Simulation summary

| formula | space group | functional | density of states within about 0.4 eV of the Fermi level [states/eV per atom] |
|---|---|---|---|
| Sc4CNS2 | P2/m | HSE06 hybrid DFT | 0.212 |